Within r2SCAN+rVV10, Cd1 Cu2 Ge1 Se3 Te1 (Cm) is found to have a ΔE<sub>f</sub> of -0.34 eV atom⁻¹.